Simulation summary

crystal	space group	system	theory	remark	result
TaW₂MoSi₈	Pmmm	-	PBEsol	-	bulk modulus K 219 GPa
half-Heusler TiPdGe	-	-	r2SCAN	-	electron effective mass 1.18 mₑ
MgZn₃S₄	P4̄3m	with the lattice vectors of Zn₃CdS₄	PBEsol	doubtful: two programs disagree under PBEsol	wavenumber of the lowest-lying optical phonon at the Brillouin zone centre (negative if imaginary) 89.79 1/cm
Ti₂In	P6₃/mmc	-	HISS	without LO-TO splitting	highest Γ-point phonon frequency 289 1/cm
Ta₂W₃C₂N₃	P3m1	-	PBEsol	without LO-TO splitting	highest Γ-point phonon frequency 718 1/cm
Be2GeSiP4	I-4	-	PET-OMat-S (machine-learned potential)	without LO-TO splitting	highest Γ-point phonon frequency 600 1/cm
NaCuHgSnSSe₃	P1	-	HSE06	-	hole effective mass mh* harmonically averaged over directions 0.391 mₑ; excess enthalpy over a mechanical mixture of Cm Na₂HgSnSSe₃ and Cm Cu₂HgSnSSe₃ 14.32 meV per atom
Hf₂ZrTeS₄Se	Cm	-	rVV10	-	excess enthalpy over a mechanical mixture of Cm Hf₂ZrS₅Se and Cm Hf₂ZrTe₅Se 7.284 meV per atom